* BaLaFeRuO6 (I-4): PBEsol (remark: doubtful: a missing or small moment may come from starting with too little spin, or none) mean density of states in a window of roughly ±0.2 eV centred on EF 0.797 states/eV per atom, spin polarization near the Fermi level 23.20 %, largest atomic spin magnetic moment 3.471 μB
* Sn4GeS4Se (R3m, No. 160): N12 volume per atom 24.4 Å^3/atom
* La2CoNiCu2Si4 (P4mm, No. 99), +3% biaxial strain in the (110) plane: PBEsol (remark: doubtful) mean density of states in a window of roughly ±0.2 eV centred on EF 0.561 states/eV per atom
* BaVAsO6 (P312, No. 149): r2SCAN theoretical band-gap energy 1.77 eV